DFT results

According to GGA-PBEsol, the (10-10) face of HfZrN2 in #166 (3.7 Å film) has a nearest-neighbor distance averaged over all atoms of 2.127 Å, a distance between the top and bottom atomic planes of the slab of 3.843 Å and a smallest interatomic separation of 2.004 Å. At the r²SCAN level, the (10-10) face of InAlAs2 in #164 (13.3 Å film) shows a nearest-neighbor distance averaged over all atoms of 2.609 Å, a distance between the top and bottom atomic planes of the slab of 12.57 Å and a smallest interatomic separation of 2.498 Å. According to GGA-PBE, the (010) face of B5N2P3 in #44 (7.4 Å film) has a nearest-neighbor distance averaged over all atoms of 1.692 Å, a distance between the top and bottom atomic planes of the slab of 6.254 Å and a smallest interatomic separation of 1.516 Å. At the r²SCAN level, the (11-20) surface of TlYS2 in R-3m (7.9 Å film) shows a nearest-neighbor distance averaged over all atoms of 2.741 Å, a distance between the top and bottom atomic planes of the slab of 6.075 Å and a smallest interatomic separation of 2.588 Å. At the PBE+D3(BJ) level, a 2D sheet of Ga2TeSe in #156 (4 layers) shows a nearest-neighbor distance averaged over all atoms of 2.513 Å, a separation of the outermost nuclei along the surface normal of 29.16 Å and an average spacing between neighboring layers of 8.086 Å. According to GGA-PBEsol, the (100) face of NbMo2 in #69 (7.9 Å film) has a nearest-neighbor distance averaged over all atoms of 2.555 Å, a distance between the top and bottom atomic planes of the slab of 6.249 Å and a smallest interatomic separation of 2.424 Å. At the GGA-PBEsol level, the (110) face of MoPt2-type VNi2 (10.2 Å film) shows a nearest-neighbor distance averaged over all atoms of 2.429 Å, a distance between the top and bottom atomic planes of the slab of 8.078 Å and a smallest interatomic separation of 2.411 Å. At the GGA-PBEsol level, the (11-20) face of copper indium oxide (CuInO2) in #156 (8.6 Å film) shows a nearest-neighbor distance averaged over all atoms of 1.975 Å, a distance between the top and bottom atomic planes of the slab of 7.293 Å and a smallest interatomic separation of 1.824 Å. At the LDA level, the (100) face of Ni2GeSi in #4 (18.2 Å film) shows a nearest-neighbor distance averaged over all atoms of 2.320 Å, a distance between the top and bottom atomic planes of the slab of 17.01 Å and a smallest interatomic separation of 2.217 Å. According to GGA-PBEsol, the (100) face of C38-type manganese aluminum germanide (7.7 Å film) has a nearest-neighbor distance averaged over all atoms of 2.477 Å, a distance between the top and bottom atomic planes of the slab of 6.084 Å and a smallest interatomic separation of 2.438 Å. At the GGA-PBE level, the (11-20) face of In2GaAlP4 in #156 (4.0 Å film) shows a nearest-neighbor distance averaged over all atoms of 2.387 Å, a distance between the top and bottom atomic planes of the slab of 2.708 Å and a smallest interatomic separation of 2.310 Å. At the GGA-PBE level, the (010) face of ZrTi2N3 in #71 (8.8 Å film) shows a nearest-neighbor distance averaged over all atoms of 2.095 Å, a distance between the top and bottom atomic planes of the slab of 6.643 Å and a smallest interatomic separation of 2.022 Å. According to GGA-PBEsol, the (010) face of Hf2TiC3 in #71 (9.0 Å film) has a nearest-neighbor distance averaged over all atoms of 2.202 Å, a distance between the top and bottom atomic planes of the slab of 6.832 Å and a smallest interatomic separation of 2.121 Å. According to GGA-PBEsol, the (11-20) surface of L11 PtCu in R-3m (5.4 Å film) has a nearest-neighbor distance averaged over all atoms of 2.556 Å, a distance between the top and bottom atomic planes of the slab of 3.947 Å and a smallest interatomic separation of 2.536 Å. At the GGA-PBEsol level, α-quartz germanium oxide (remark: doubtful) shows a nearest-neighbor distance averaged over all atoms of 1.769 Å and a smallest interatomic separation of 1.769 Å. According to GGA-PBE, the (001) face of FeB-type titanium monosilicide (7.5 Å film) has a nearest-neighbor distance averaged over all atoms of 2.461 Å, a distance between the top and bottom atomic planes of the slab of 6.624 Å and a smallest interatomic separation of 2.371 Å. According to GGA-PBEsol, the (110) face of RuCuAl2 in #123 (4.3 Å film) has a nearest-neighbor distance averaged over all atoms of 2.539 Å, a distance between the top and bottom atomic planes of the slab of 2.283 Å and a smallest interatomic separation of 2.520 Å. According to GGA-PBEsol, the (100) face of Co5Ge2Si3 in #12 (12.0 Å film) has a nearest-neighbor distance averaged over all atoms of 2.288 Å, a distance between the top and bottom atomic planes of the slab of 11.10 Å and a smallest interatomic separation of 2.174 Å. At the r²SCAN level, the (110) face of NiAgCu2 in #99 (3.8 Å film) shows a nearest-neighbor distance averaged over all atoms of 2.424 Å, a distance between the top and bottom atomic planes of the slab of 2.129 Å and a smallest interatomic separation of 2.334 Å. According to GGA-PBEsol, the (110) face of thortveitite (scandium pyrosilicate) (5.1 Å film) has a nearest-neighbor distance averaged over all atoms of 1.706 Å, a distance between the top and bottom atomic planes of the slab of 4.029 Å and a smallest interatomic separation of 1.628 Å. At the GGA-PBE level, the (0001) face of hcp cadmium metal (13.2 Å film) shows a nearest-neighbor distance averaged over all atoms of 3.020 Å, a distance between the top and bottom atomic planes of the slab of 11.21 Å and a smallest interatomic separation of 3.020 Å. According to GGA-PBE, a 2D sheet of Ga3Te2S has a nearest-neighbor distance averaged over all atoms of 2.492 Å, a separation of the outermost nuclei along the surface normal of 5.235 Å, a lattice constant a of 6.856 Å, a mean nearest-neighbour (NN) distance of sulfur for a coordination number of 3 of 2.390 Å and a mean nearest-neighbour (NN) distance of tellurium for a coordination number of 3 of 2.695 Å. According to GGA-PBEsol, the (11-20) surface of CoCu3 in R-3m (5.0 Å film) has a nearest-neighbor distance averaged over all atoms of 2.389 Å, a distance between the top and bottom atomic planes of the slab of 3.637 Å and a smallest interatomic separation of 2.288 Å. According to GGA-PBEsol, a (110) thin film of YPtCd (about 8 Å thick, with Zn for the outermost Cd) has a nearest-neighbor distance averaged over all atoms of 2.814 Å, a separation of the outermost nuclei along the surface normal of 5.268 Å and a distance from a substituent to the closest unsubstituted atom of the slab of 2.821 Å.